{"formula": "ordered MoSe₀.₂₅Te₁.₇₅", "sg": "Pm, no. 6", "case": "+3% biaxial strain in the (001) plane", "xc": "LDA", "effective mass of electrons [m0]": 0.76}